DFT results

Formula	Case	Functional	Remark	Al Bader charge (ground state) [e]	Bader charge of Al with the core hole (hole charge included) [e]
bare amorphous Al2O3	surface Al atom (bonded to 5 O; 2.4 Å below the adsorbate-free surface's top heavy atom) beside reacted AlMe3 (split into C2H6Al (on Al and O) and CH3 (on Al)), coverage 0.90 per nm²	r2SCAN on r2SCAN+rVV10 geometries	one small patch, and a learned potential made the glass; other products may be lower	2.51	2.97